RuSeTe (010) [P21/c, No. 14], 12.3 Å film
functional: LAK
calculated smallest direct gap: 0.728 eV

Li2Ba2ZrS5 (010) [C2/m, No. 12], 6.0 Å film
functional: HISS+SOC
calculated smallest direct gap: 1.695 eV

YAgS2 [C2], (100) surface, 10.0 Å film
functional: TASK
calculated smallest direct gap: 2.826 eV

ordered PbS0.5Te0.5 (001) [C2/m, No. 12], 21.5 Å film
functional: HISS
calculated smallest direct gap: 1.052 eV